First-principles data

Task: estimate the harmonic transition-state theory on RPBE//rev-vdW-DF2 result for the reaction MoO2Br2* + B* → MoO2Br* + BBr* on Mo(110) precovered with 23.2 B per nm² (1.12 nm² cell) (remark: only an estimate, as no saddle converged; may be too fast, as any rise to the separated fragments isn't counted).
Answer: log10 of the forward rate constant in site⁻¹ s⁻¹ at 200 °C and unit coverages 4.4, log10 of the forward rate constant in site⁻¹ s⁻¹ at 300 °C and unit coverages 5.6 and log10 of the forward rate constant in site⁻¹ s⁻¹ at 400 °C and unit coverages 6.5

Q: What does harmonic transition-state theory on rev-vdW-DF2 give for the reaction Cu(cod)* + O* → Cu* + cyclo[CH(O)CH2CH2CHCHCH2CH2CH]* on Cu(111) (cod: 1,5-cyclooctadiene) (remark: this method missed its lab check on barriers; the saddle is only one stage's, and another may be higher; the barrier may be too low, as DFT didn't follow the whole path; DFT didn't follow the whole path)?
A: The log10 of the forward rate constant in site⁻¹ s⁻¹ at 200 °C and unit coverages is -1.4, the log10 of the forward rate constant in site⁻¹ s⁻¹ at 300 °C and unit coverages is 0.9, the log10 of the forward rate constant in site⁻¹ s⁻¹ at 400 °C and unit coverages is 2.5 and the log10 of the reverse rate constant in s⁻¹ at 300 °C, per site at unit coverages is 9.2.

Task: estimate the harmonic transition-state theory on RPBE//rev-vdW-DF2 result for the bond scission of adsorbed CH3CH2CH2C that gives CH3CH2CHC* and H* on platinum (111).
Answer: log10 of the forward rate constant in s⁻¹ at 200 °C 2.4, log10 of the forward rate constant in s⁻¹ at 300 °C 4.3, log10 of the forward rate constant in s⁻¹ at 400 °C 5.6 and log10 of the reverse rate constant in s⁻¹ at 300 °C, per site at unit coverages 6.6

Task: estimate the harmonic transition-state theory on rev-vdW-DF2 result for decomposition of adsorbed CHCNC to adsorbed CHC and adsorbed CN on Al/Ir-terminated IrAl(110) (remark: this method missed its lab check on barriers).
Answer: log10 of the forward rate constant in s⁻¹ at 200 °C 10.6, log10 of the forward rate constant in s⁻¹ at 300 °C 11.1, log10 of the forward rate constant in s⁻¹ at 400 °C 11.5 and log10 of the reverse rate constant in s⁻¹ at 300 °C, per site at unit coverages 7.1

Q: What does harmonic transition-state theory on optB88-vdW//rev-vdW-DF2 give for the reaction NH* → H* + N* on Mo/Si-terminated tetragonal MoSi2(110) (remark: the same calculation in rev-vdW-DF2 missed its lab check on barriers)?
A: The log10 of the forward rate constant in s⁻¹ at 200 °C is 0.0, the log10 of the forward rate constant in s⁻¹ at 300 °C is 2.3, the log10 of the forward rate constant in s⁻¹ at 400 °C is 3.9 and the log10 of the reverse rate constant in s⁻¹ at 300 °C, per site at unit coverages is 1.5.

Q: What does harmonic transition-state theory on optB88-vdW//rev-vdW-DF2 give for the reaction Al(C2H5)(Cp)* → Al(C2H5)* + (Cp)* on Al-terminated γ-TiAl(110) (remark: the same calculation in rev-vdW-DF2 missed its lab check on barriers; no saddle was found on the path)?
A: The log10 of the forward rate constant in s⁻¹ at 200 °C is 12.5, the log10 of the forward rate constant in s⁻¹ at 300 °C is 12.8, the log10 of the forward rate constant in s⁻¹ at 400 °C is 12.9 and the log10 of the reverse rate constant in s⁻¹ at 300 °C, per site at unit coverages is 9.6.

Task: estimate the harmonic transition-state theory on optB88-vdW//rev-vdW-DF2 result for MoO(NH2)(OH)* dissociation to MoO2(NH2)* and H* on the Mo/N termination of β-Mo2N(001) (remark: the same calculation in rev-vdW-DF2 missed its lab check on barriers).
Answer: log10 of the forward rate constant in s⁻¹ at 200 °C 4.1, log10 of the forward rate constant in s⁻¹ at 300 °C 5.6, log10 of the forward rate constant in s⁻¹ at 400 °C 6.7 and log10 of the reverse rate constant in s⁻¹ at 300 °C, per site at unit coverages -1.2

Q: What does harmonic transition-state theory on rev-vdW-DF2 give for the reaction IrO(chd)* → Ir(chd)* + O* on Ir(111) (chd: 1,3-cyclohexadiene) (remark: this method missed its lab check on barriers)?
A: The log10 of the forward rate constant in s⁻¹ at 200 °C is 9.4, the log10 of the forward rate constant in s⁻¹ at 300 °C is 10.2, the log10 of the forward rate constant in s⁻¹ at 400 °C is 10.7 and the log10 of the reverse rate constant in s⁻¹ at 300 °C, per site at unit coverages is 7.9.

Task: estimate the harmonic transition-state theory on rev-vdW-DF2 result for SiICH3* → SiCH3* + I* on the Si-terminated NbSi2(10-12) surface (remark: this method missed its lab check on barriers).
Answer: log10 of the forward rate constant in s⁻¹ at 200 °C 12.5, log10 of the forward rate constant in s⁻¹ at 300 °C 12.5, log10 of the forward rate constant in s⁻¹ at 400 °C 12.5 and log10 of the reverse rate constant in s⁻¹ at 300 °C, per site at unit coverages 4.1

Q: What does harmonic transition-state theory on rev-vdW-DF2 give for the reaction Rh(acac)3* + H* → Rh(acac)2* + Hacac* on Al/Rh-terminated RhAl(110) (Hacac: acetylacetone (enol), acac: acetylacetonate) (remark: this method missed its lab check on barriers; a lower path, on which other bonds change too, may exist; only an estimate, as no saddle converged)?
A: The log10 of the forward rate constant in site⁻¹ s⁻¹ at 200 °C and unit coverages is 4.5, the log10 of the forward rate constant in site⁻¹ s⁻¹ at 300 °C and unit coverages is 6.1, the log10 of the forward rate constant in site⁻¹ s⁻¹ at 400 °C and unit coverages is 7.3 and the log10 of the reverse rate constant in s⁻¹ at 300 °C, per site at unit coverages is -7.0.

Q: What does harmonic transition-state theory on RPBE//rev-vdW-DF2 give for RhO(CH2CHCH2)(ads) → RhO(ads) + CH2CHCH2(ads) on Rh(211)?
A: The log10 of the forward rate constant in s⁻¹ at 200 °C is 11.6, the log10 of the forward rate constant in s⁻¹ at 300 °C is 11.9, the log10 of the forward rate constant in s⁻¹ at 400 °C is 12.0 and the log10 of the reverse rate constant in s⁻¹ at 300 °C, per site at unit coverages is 5.9.

Q: What does harmonic transition-state theory on rev-vdW-DF2 give for the reaction (Cp)* → CHCHCHCHCH* on Ru(0001) (remark: this method missed its lab check on barriers)?
A: The log10 of the forward rate constant in s⁻¹ at 200 °C is 3.7, the log10 of the forward rate constant in s⁻¹ at 300 °C is 5.2, the log10 of the forward rate constant in s⁻¹ at 400 °C is 6.3 and the log10 k_r (s⁻¹) for the reverse reaction at 300 °C is 4.2.

Task: estimate the harmonic transition-state theory on rev-vdW-DF2 result for the elementary step Al(C2H5)2* + * → Al(C2H5)* + C2H5* on Al-terminated RuAl(100) (remark: this method missed its lab check on barriers).
Answer: log10 of the forward rate constant in s⁻¹ at 200 °C 7.5, log10 of the forward rate constant in s⁻¹ at 300 °C 8.4, log10 of the forward rate constant in s⁻¹ at 400 °C 9.0 and log10 of the reverse rate constant in s⁻¹ at 300 °C, per site at unit coverages 9.9

Q: What does harmonic transition-state theory on optB88-vdW//rev-vdW-DF2 give for the reaction Ti(N(CH3)2)2* + H* → Ti(N(CH3)2)* + HN(CH3)2* on N/Ti-terminated TiN(100) (remark: the same calculation in rev-vdW-DF2 missed its lab check on barriers; the saddle is only one stage's, and another may be higher; DFT didn't follow the whole path)?
A: The log10 of the forward rate constant in site⁻¹ s⁻¹ at 200 °C and unit coverages is -6.5, the log10 of the forward rate constant in site⁻¹ s⁻¹ at 300 °C and unit coverages is -3.0, the log10 of the forward rate constant in site⁻¹ s⁻¹ at 400 °C and unit coverages is -0.5 and the log10 of the reverse rate constant in s⁻¹ at 300 °C, per site at unit coverages is 8.4.

Q: What does harmonic transition-state theory on RPBE//rev-vdW-DF2 give for CH2NH* → CHNH* + H* on Co/Si-terminated CoSi(100)?
A: The log10 of the forward rate constant in s⁻¹ at 200 °C is 6.1, the log10 of the forward rate constant in s⁻¹ at 300 °C is 7.4, the log10 of the forward rate constant in s⁻¹ at 400 °C is 8.3, the log10 of the reverse rate constant in s⁻¹ at 300 °C, per site at unit coverages is 10.1 and the log10 of the reactive sticking probability at 300 °C is -0.6.

Q: What does harmonic transition-state theory on optB88-vdW//rev-vdW-DF2 give for the reaction CHCC* → CH* + C2* on Si-terminated CoSi2(111) precovered with 16.1 Si per nm² (1.12 nm² cell) (remark: the same calculation in rev-vdW-DF2 missed its lab check on clean surfaces' barriers; the barrier may be too high, as the path starts above the reactants' lowest state; the surface itself rearranges)?
A: The log10 of the forward rate constant in s⁻¹ at 200 °C is -13.9, the log10 of the forward rate constant in s⁻¹ at 300 °C is -9.2 and the log10 of the forward rate constant in s⁻¹ at 400 °C is -6.0.